Computed values

r²SCAN+rVV10 with HSE06 band edges predicts that Sn at the Bi position (Sn_{Bi}) in Ca2BiF (space group P2_1/c) (remark: further charges may be stable) has a 0–0 transition energy for electron capture starting from charge state 0 of 0.97 eV, a structural relaxation energy after a defect of charge 0 captures an electron of 0.40 eV, an average phonon energy ⟨ħω⟩ for electron trapping at a defect of charge 0 of 26 meV, a lower bound on the electron–phonon coupling strength (Huang–Rhys S) for electron capture at defect charge 0 of 15.4, a classical nonradiative multiphonon (NMP) barrier for electron capture in charge state 0 of 0.20 eV and a photoluminescence peak energy for radiative recombination of a conduction-band electron with the defect in charge state 0 of 0.57 eV. RPA+ on r²SCAN's orbitals gives migration of the B interstitial in zinc-blende gallium antimonide (+1 charge state) a migration energy for three-dimensional diffusion of 0.73 eV. r²SCAN+rVV10 gives the Bi3AsTe3(101) surface (space group P2_1/m) (Bi-terminated, with AsTe3 beneath, from the bulk band edges) an ionization potential of 4.73 eV. r²SCAN+U predicts that the BaMgMnF7(10-3) surface (space group P2_1/c) (terminated by a half-occupied layer of BaMgMnF7, with BaMgMnF7 and BaMgMnF7 beneath, from the bulk band edges) has an ionization potential of 7.23 eV.